crystal & symmetry & system & method & remark & m$_e$* [m_e] & expt. \\
\hline
SrCaAs$_4$O$_8$ & Cm & - & r2SCAN+D3(BJ) & doubtful & 1.43 & - \\
NaLi2CrF6 & R-3 & - & GGA-PBEsol & doubtful & 7.70 & - \\
W2MoSe4Te2 & P3m1 & - & HSE06+D3 & doubtful & 0.47 & - \\
scheelite-type SrMoO$_4$ & - & at a pressure of 12 GPa & GGA-PBEsol & - & 2.75 & - \\
AgInP$_2$SeS$_5$ & P1 & - & r²SCAN & - & 0.34 & - \\
Ba$_2$LuBiO$_6$ & C2/m & - & GGA-PBEsol & - & 0.35 & - \\
orthorhombic WO$_3$ & Pbcn & under uniaxial strain of +3.6% in the [001] direction & HSE06 & doubtful & 0.40 & unstrained WO3 (P21/c): electron mass 0.9 m_e (298 K, approximate value) \\
B$_2$S$_2$O$_9$ & C2 & +1.5% (001) biaxial strain, out-of-plane dimension fixed & rev-vdW-DF2 & - & 0.68 & - \\
CuAgAsO$_3$ & Pc & - & HSE06 & - & 1.87 & - \\
In$_2$Al$_4$As$_3$P$_3$ & P3m1 & - & GGA-PBEsol & - & 0.34 & - \\
ScCl$_3$ & P2$_1$/c & at a pressure of 8 GPa & GLLB-SC & - & 1.91 & - \\
SrCaAl2O5 & Cm & - & WC & - & 0.43 & - \\